Compound & System & Functional & Remark & Isotropic ⁵⁷Fe hyperfine coupling a [MHz] & Axial ⁵⁷Fe hyperfine coupling b (A∥ = a + 2b) [MHz] \\
\hline
baddeleyite-type HfO$_2$ & interstitial iron atom (Fe$_\text{i}$), charge 0, spin 1, about C1 symmetry, nucleus: Fe with 3 O at 1.96 to 2.04 Å and 4 Hf at 2.55 to 2.75 Å, part of the defect and with the most spin & PBEsol on HSE06 geometries & transition-metal guests' couplings missed their lab check; the orbital term is left out, and may be large & -11.5 & -7.93 \\